Compound, Space group, Theory, Remark, net spin moment [μ_B/atom]
tetragonal CuSc2, No. 140, PBE, -, 0.36
tetragonal AgBI4, No. 112, r²SCAN+rVV10, -, 0.00
orthorhombic UO3 (uranic oxide), No. 47, r2SCAN, -, 0.00
cubic CsTlCl3 (cesium thallium trichloride), No. 225, r²SCAN+rVV10, -, 0.00
CaNH, Pnma, PBE, -, 0.00
tetragonal InTlK2Te4, No. 82, HSE06, -, 0.00
tetragonal PbAgOBr, No. 129, r²SCAN+rVV10, -, 0.00
NdMnNi3B, P6/mmm, r2SCAN, 4f moments left out; the magnetic order is undecided, 0.71
cubic AgInTe2 (silver indium ditelluride), No. 227, r2SCAN, -, 0.00
Cu6PS5Br, R3c, HSE06, -, 0.00
wolframite-type ReMnO4, -, r2SCAN, -, 0.67
monoclinic CrKCs2Br6, No. 14, PBE, -, 0.00
trigonal SnAlBaH, No. 156, HSE06, -, 0.00
TiOF, Pmn21, r²SCAN+U, the magnetic order is undecided, 0.33
tetragonal PdMnF3, No. 123, r²SCAN+U, -, 0.00
tetragonal InAu2Hf2, No. 136, r2SCAN, -, 0.00